{"compound": "reaction Al(acac)(CH3)2* → Al(acac)(CH3)* + CH3* on Al/Cu-terminated θ-CuAl2(101)", "system": "acac: acetylacetonate", "method": "r2SCAN+rVV10//rev-vdW-DF2", "remark": "this method puts whole depositions too far uphill", "reaction energy with each species adsorbed separately [eV]": -0.62}